{"compound": "InGaZnO4", "space_group": "P2/m, No. 10", "system": "aluminum–zinc defect pair (Al_Ga–Zn_Ga), Ga and Zn ordered in rows, charge 0, spin 1/2, about Cs symmetry, nucleus: Ga with 5 O at 1.88 to 2.19 Å, 4.06 Å from the atom with the most spin, mean of 2 alike", "method": "HSE06 hybrid DFT", "e²qQ/h for ⁶⁹Ga [MHz]": 11.6, "η": 0.44, "net spin within the atom's Voronoi cell [electrons]": 0.000}
{"compound": "α-quartz SiO2", "space_group": "P3221", "system": "Ag on Si's site, in its lowest form at each charge", "method": "HSE06 hybrid DFT", "remark": "the supercell may bias an open shell's anisotropy; not checked against measurements", "gradient of formation energy against tensile biaxial strain, (001) plane, charge -2, p-type limit (EF at VBM) [meV/%]": -112, "strain derivative of the defect formation energy for uniaxial stress along [100] (tensile strain positive), charge state -2, EF at the VBM, minimum over defect orientations [meV/%]": -68, "max. dE_f/dε over orientations (uniaxial stress ∥ [100], tensile ε > 0, q = -2, EF = E_VBM) [meV/%]": -25}
{"compound": "Si", "space_group": "Fd-3m", "system": "In on Si's site at the 30° Shockley partial, Burgers vector 1/6⟨112⟩, line along ⟨110⟩, glide plane (111), core structure: glide set, with its core atoms paired along the line, one defect per 15.4 Å of line", "method": "r2SCAN meta-GGA", "nearest-neighbour distance of In in the bulk, charge state -1 [Å]": 2.51, "Löwdin partial charge of In in the bulk for the -1 charge state [e]": -0.07}
{"compound": "reaction Ru(PhEt)(chd)(g) + 22 O3(g) → Ru(s) + C6H6(g) + 8 CO2(g) + 22 O2(g) + 6 H2O(g)", "system": "PhEt: ethylbenzene, chd: 1,3-cyclohexadiene", "method": "ωB97M(2) with measured sublimation enthalpies", "remark": "the same calculation in ωB97M-V missed its lab check", "reaction enthalpy at 298 K [eV]": -88.25}
{"compound": "clean monoclinic HfO2(-111) surface", "system": "one impact of a neutral 5 eV F atom, incident along the normal, on a line that passes 0.80 Å from O 1.2 Å below the top and 1.59 Å from Hf 1.2 Å below the top, slab at 0 K", "method": "RPBE on r²SCAN geometries", "remark": "not checked against measurements; one trajectory, not a mean", "lasting energy change (of the relaxed slab holding the F and whatever left it, at rest, over the untouched slab and the free projectile) [eV]": -2.66}